{"compound": "BaSrO4", "space_group": "Amm2", "method": "PBEsol+D3(BJ)", "remark": "doubtful: it includes the strain energy of another functional's geometry", "excess enthalpy over a mechanical mixture of Cmcm SrO2 and Cmcm BaO2 [meV atom⁻¹]": 33.15}